With DFT-PBEsol, we obtain for a (010) slab of monoclinic Y<sub>6</sub>C<sub>2</sub>NTe<sub>3</sub> [C2/m] (film thickness 5.6 Å) a density of states within about 0.2 eV of the Fermi level of 0.622 states/eV per atom.
Calculations on monoclinic In8TeSeS2 [Cm, no. 8] with DFT (r2SCAN) yield a volume of 27 Å³ per atom.
Calculations on a (11-20) slab of hexagonal Ni<sub>2</sub>Sn [P6<sub>3</sub>/mmc] (film thickness 8.5 Å) with DFT (LDA) (remark: doubtful: it includes the strain energy of another functional's geometry) yield a surface energy of 1.6 J/m².
With r2SCAN+SOC, we obtain for the (0001) surface of Pd2SnSe3 [P-3m1] (5.0 Å film) (remark: doubtful: it includes the strain energy of another functional's geometry) a surface energy of 0.4 J/m².
With DFT (r2SCAN), we obtain for tetragonal Nb<sub>3</sub>Ir<sub>4</sub>Zn [P4/mmm] a volume of 15 Å³ per atom.
Calculations on a substitutional Pt impurity at the Ir site (next to 1 Co and 6 La) in rhombohedral La<sub>6</sub>Ir<sub>2</sub>CoAu [R3] (substitution level 1/6) with DFT (r2SCAN) yield a substitution energy of -0.7 eV.
Calculations on a (110) slab of tetragonal LaYAgAl [P4mm] (film thickness 5.0 Å) with DFT (LDA) yield a density of states within about 0.2 eV of the Fermi level of 1.293 states/eV per atom.
Calculations on Mn substituting for Ir in FeIr2Zn [P4/mmm] (1 in 16) with DFT-PBEsol (remark: doubtful) yield a net spin moment of the cell of 2.772 μB.
With r2SCAN+D3(BJ), we obtain for monoclinic Ta<sub>2</sub>ZnCl<sub>6</sub> [C2/m] a mean distance from Cl to its 3 nearest neighbours of 2.507 Å.
With DFT (r2SCAN), we obtain for monoclinic Au<sub>5</sub>Ga<sub>2</sub>SnPb [Cm] a density of states within about 0.4 eV of the Fermi level of 0.331 states/eV per atom and an energy of mixing from Au5Ga2Sn2 and Au5Ga2Pb2 in the P-1 structure of 2.493 meV/atom.
With DFT-PBEsol, we obtain for tetragonal Fe<sub>2</sub>CoPt<sub>3</sub> [P4/mmm] an elastic constant C13 of 173.8 GPa, an elastic constant C33 of 350.6 GPa, an elastic constant C44 of 136.5 GPa, a largest spin moment on one atom of 2.852 μB and a Poisson's ratio (Hill average) of 0.293.
With Stillinger-Weber (force field), we obtain for orthorhombic CdHg<sub>2</sub>SeTe<sub>2</sub> [Cmc2<sub>1</sub>] a volume of 32 Å³ per atom.